{"formula": "SrIn", "sg": "Cmcm", "xc": "DFT (r2SCAN)", "colour CIELAB (L*)": 79, "colour CIELAB (a*)": 1, "colour CIELAB (b*)": 1, "colour CIELAB (C*)": 1}
{"formula": "Na3CaEu2BiSb2", "sg": "Amm2", "xc": "r2SCAN+rVV10", "formation energy [eV/atom]": -0.93}